Calculated properties

| Formula | Symmetry | Method | Shear modulus [GPa] | Young's modulus [GPa] |
|---|---|---|---|---|
| PtAg2 | Cmcm | r²SCAN+rVV10 | 47 | 128 |